[r2SCAN+rVV10] rhombohedral NiS(022̄1)/zinc-blende BeTe(110) junction: shortest interatomic distance across the interface = 2.05 angstrom, interface dipole = 0.464 eV